Computed values

Task: estimate the r2SCAN+U result for the (10-2) surface of CoB2S4O16 in P21/c (ending in half a plane of O over half a plane of O and S).
Answer: mean in-plane tensile surface stress 0.4 N/m

Q: What does r²SCAN give for monoclinic Y2Cr2C3(100) surface in C2/m (terminated by a half layer of C over Y)?
A: The mean in-plane tensile surface stress is 1.4 N/m.